Formula & System & Method & Remark & Result \\
\hline
otherwise H-covered Si(001)-2×1 & reaction Si3H8(g) → Si2H5* + SiH3* (dissociative adsorption; Si2H5 goes to the Ge atom and SiH3 to the Si atom) at the two atoms of one dimer (bare Si and bare Ge), 2.36 nm² cell & transition-state theory on r2SCAN+rVV10 & this method missed its lab check on barriers & log10[k(800 °C)/s⁻¹], starting from the adsorbed state 10.5; log10[k(1000 °C)/s⁻¹], starting from the adsorbed state 10.8 \\
SiO₂(101) surface (α-cristobalite) bearing 4.9 OH/nm² as single silanols & reaction O-Si(nPr)Cl2* + H2O → O-SiCl2(OH)* + C3H8 (co-reactant's ligand exchange; following O-H* + Si(nPr)Cl3 → O-Si(nPr)Cl2* + HCl; the grafted Si is bonded to one O of the surface), periodic surface cell, 1.63 nm² & transition-state theory on ωB97M-V//r2SCAN+rVV10 & r2SCAN+rVV10 missed its lab check on barriers; a higher saddle may lie on the way & log10[k(300 °C)/s⁻¹], starting from the adsorbed state -8.3; log10[k(400 °C)/s⁻¹], starting from the adsorbed state -5.4 \\
clean Si(001)-2×1, strained by +1.5% in its plane & reaction SiH4(g) → SiH3* + H* (dissociative adsorption) at the two atoms of one dimer (bare Si and bare Si), 2.44 nm² cell & transition-state theory on r2SCAN+rVV10 & this method missed its lab check on barriers & log10[k(800 °C)/s⁻¹], starting from the adsorbed state 11.1; log10[k(1000 °C)/s⁻¹], starting from the adsorbed state 11.3 \\